Simulation summary

formula	space group	system	method	remark	result
BaZnO2	P3121	-	r²SCAN	-	static εr 13.6
HgBe3S3Te	R3m	-	HSE	doubtful: it includes the strain energy of another functional's geometry	formation energy -0.76 eV atom⁻¹
Ta5Si	R-3m	-	GGA-PBEsol	doubtful: the cells may differ in a second way, such as a distortion that only some of them made, so their differences needn't come from the stated change	lowest Γ-point phonon frequency excluding acoustic modes (imaginary reported as negative) -35.84 1/cm
Mg2CuAu4	I4/mmm	-	HSE	-	formation energy -0.33 eV atom⁻¹
Mg2Zn2SnSiO8	C2/m	-	r²SCAN+rVV10	doubtful	hole effective mass (harmonic mean over directions) 1.521 m_e
YIn3Cu4O8	R-3m	-	PET-OMAD-S (machine-learned potential)	-	Hill-averaged shear modulus GH 33.27 GPa; VRH Young's modulus 91.86 GPa; elastic tensor component C11 169.0 GPa; elastic tensor component C12 77.05 GPa; elastic tensor component C13 101.8 GPa; elastic tensor component C33 314.0 GPa
Mg2HgZn3Te6	P3m1	on the lattice of Cd2HgZn3Te6	PBEsol0	-	calculated bandgap 1.93 eV
La2CF2	P-3m1	-	GGA-PBEsol	-	lowest Γ-point phonon frequency excluding acoustic modes (imaginary reported as negative) 92.63 1/cm
Pt5InGa	P4/mmm	-	GGA-PBEsol	doubtful	bulk resistivity at room temperature 20.5 uOhm cm
YNi2SiAs	Fmm2	-	GGA-PBEsol	-	density of states N(E) averaged over approximately EF ± 0.4 eV 0.511 states/eV per atom; maximum phonon frequency at Γ (simulation cell) 376.0 1/cm
MgZn3Se3Te	Amm2	+1.5% biaxial strain in the (001) plane	r²SCAN	-	lowest Γ-point phonon frequency excluding acoustic modes (imaginary reported as negative) 51.45 1/cm; mean high-frequency relative permittivity 6.172; zero-frequency electronic refractive index (directional average) 2.484
AgCaCoH6	F-43m	-	evGW0@r²SCAN	-	calculated minimum direct band gap 3.426 eV
SnHfO3	R3m	-4.5% biaxial strain in the (0001) plane	WC	-	calculated minimum direct band gap 2.702 eV
Al2AsSb	R3m	+3% uniaxial strain along [0001], other dimensions held	GGA-PBEsol	-	calculated bandgap 0.31 eV
TaRu2	I4/mmm	-	PET-OMat-S (machine-learned potential)	-	V/N 15.4 A^3/atom
LaCrSi2	Cmcm	-	GGA-PBEsol	not the ground state	density of states N(E) averaged over approximately EF ± 0.2 eV 0.682 states/eV per atom; spin polarization around the Fermi energy 36.04 %; Hill-averaged shear modulus GH 61.72 GPa; VRH Young's modulus 155.3 GPa; highest spin magnetic moment among all atomic sites 1.036 Bohr magnetons; isotropic Poisson ratio (VRH) 0.259